Within PBEsol, Nb$_3$W$_3$Al$_2$ [R32] is found to have a density of 11.44 g/cm³, a mean distance to the nearest neighbour of 2.593 Å, a lattice constant a of 7.145 Å, a lattice constant c of 8.710 Å and a mean distance from the Nb site to its 14 nearest neighbours of 2.935 Å.
TiNbC [P3m1] was studied in PBEsol, where its density equals 6.401 g/cm³, its mean distance to the nearest neighbour equals 2.134 Å, its lattice constant a equals 3.058 Å, its lattice constant c equals 4.895 Å and its mean distance from the Ti site to its 3 nearest neighbours equals 2.116 Å.